optB88-vdW gives KSnFI2 (P21/m) a formation energy of -1.87 eV per atom.

AM05 predicts that Ba2CaF6 (Immm, orthorhombic) (remark: doubtful: it includes the strain energy of another functional's geometry) has a formation energy of -3.83 eV per atom.

LAK predicts that MgYPdAu (F-43m, cubic) has a formation energy of -0.73 eV per atom.

rev-vdW-DF2 gives BaAg2Si2 (I4/mmm) a formation energy of -0.26 eV per atom.

PBEsol predicts that La2Ni2I (P-6m2, hexagonal) has a formation energy of -0.78 eV per atom.

SCAN+rVV10 gives MgYAu2Zn2 (P-3m1, trigonal) a formation energy of -0.75 eV per atom.

LDA predicts that AgNi2Co3 (P4/mmm, tetragonal) (remark: doubtful: it includes the strain energy of another functional's geometry) has a formation energy of 0.25 eV per atom.

HSE06 gives CrGa2Te4 (P-3m1, trigonal) (remark: doubtful: it includes the strain energy of another functional's geometry) a formation energy of -0.43 eV per atom.